{"formula": "shorted FeCAP made of (001)-oriented Pca21 Hf₀.₅Zr₀.₅O₂ and (111)-oriented, titanium-terminated TiN electrodes", "case": "8 cation planes thick, ordered alloy, rock-salt TiN strained to fit the film, abrupt single-domain model, polarization counted from cubic fluorite, with 1/2 O removed and 1/2 F added for each outermost cation at its top interface, polarized toward the top interface", "xc": "LDA on r²SCAN+rVV10 geometries", "remark": "not checked against measurements", "through-thickness electric field in the film (positive along P, negative against it) [MV/cm]": -0.5}
{"formula": "a shorted capacitor of monoclinic (P21/c) Hf0.5Zr0.5O2 (001) between Ta-ended TaN(111) electrodes", "case": "8 cation planes thick, ordered alloy, clamped to the polar phase's lattice, twofold axis a along the polar phase's long axis, rock-salt TaN strained to fit the film, abrupt single-domain model", "xc": "r²SCAN+rVV10", "remark": "not checked against measurements", "magnitude of the normal component of the electric field within the film [MV/cm]": 0.0}
{"formula": "ferroelectric Pca2_1 HfO₂(111) film sandwiched between Ru(0001) electrodes under short-circuit conditions", "case": "6 cation planes thick, hcp Ru strained to fit the film, abrupt single-domain model, polarization counted from cubic fluorite, with 1 O added for each outermost cation at its top interface, polarized away from the top interface", "xc": "PBEsol on r²SCAN+rVV10 geometries", "remark": "not checked against measurements", "through-thickness electric field in the film (positive along P, negative against it) [MV/cm]": -3.7}
{"formula": "ferroelectric Pca2_1 Hf₀.₅Zr₀.₅O₂(001) film sandwiched between W(111) electrodes under short-circuit conditions", "case": "8 cation layers, ordered cation arrangement, mismatch taken up by straining the bcc W, abrupt interfaces, no domain walls, P = 0 taken at cubic fluorite", "xc": "r²SCAN+rVV10", "remark": "not checked against measurements; the electrode is strained by up to 6.7%", "through-thickness electric field in the film (positive along P, negative against it) [MV/cm]": 5.2}